DFT results

formula  space group  theory  result
MgF2 (magnesium fluoride)  No. 74  r2SCAN meta-GGA  C11 123 GPa; C12 30.2 GPa; C13 32.9 GPa; C22 89.2 GPa; C23 58.4 GPa; C33 55.4 GPa
La2MoCrC3  Cm  r2SCAN meta-GGA  C46 -5.9 GPa
Sr2Sb2O2Se3  No. 12  r2SCAN meta-GGA  C11 60.9 GPa; C12 29.9 GPa; C13 26.2 GPa; C22 100 GPa; C23 20.5 GPa; C33 80.6 GPa
InIr4B4  No. 86  r2SCAN meta-GGA  C16 11.4 GPa
GaAu3Zr2  No. 69  r2SCAN meta-GGA  C11 178 GPa; C12 94.7 GPa; C13 93.3 GPa; C22 270 GPa; C23 122 GPa; C33 271 GPa
ZnFeF5  P21/c  r²SCAN+U  C11 48.3 GPa; C12 23.2 GPa; C13 -3.5 GPa; C22 91.2 GPa; C23 7.3 GPa; C33 88.8 GPa
La2Ti3O9  P-1  r2SCAN meta-GGA  C11 239 GPa; C12 117 GPa; C13 92.7 GPa; C22 157 GPa; C23 95.8 GPa; C33 215 GPa
Ga5Co2Ti4  No. 10  r2SCAN meta-GGA  C11 236 GPa; C12 64.3 GPa; C13 88.3 GPa; C22 212 GPa; C23 86.1 GPa; C33 235 GPa
BiZn2O6P  No. 62  r2SCAN meta-GGA  C11 137 GPa; C12 57.2 GPa; C13 78.9 GPa; C22 277 GPa; C23 81.5 GPa; C33 205 GPa
Ba2Al3Si2  C2/m  r2SCAN meta-GGA  C44 18.5 GPa; C55 24.7 GPa; C66 42.7 GPa; C15 -9.4 GPa; C25 1.5 GPa; C35 -9.8 GPa
NH4SmHP3O10  No. 2  r²SCAN+rVV10  C45 6.7 GPa; C46 6.4 GPa; C56 6.6 GPa
IrLaGeO  No. 129  r2SCAN meta-GGA  C11 197 GPa; C12 89.2 GPa; C13 72.1 GPa; C33 104 GPa; C44 43.2 GPa; C66 87.5 GPa
CuSiO3 (copper metasilicate)  No. 51  r²SCAN+rVV10  C11 51.7 GPa; C12 22.2 GPa; C13 44.2 GPa; C22 376 GPa; C23 31.3 GPa; C33 55.9 GPa
IrFeNa2O6  No. 8  r²SCAN+U  C46 9.7 GPa
AuPdSr2As2  No. 187  r2SCAN meta-GGA  C11 144 GPa; C12 74.1 GPa; C13 28.4 GPa; C33 88.9 GPa; C44 28.1 GPa
InAg4La  No. 216  r2SCAN meta-GGA  C11 117 GPa; C12 65.8 GPa; C44 40.7 GPa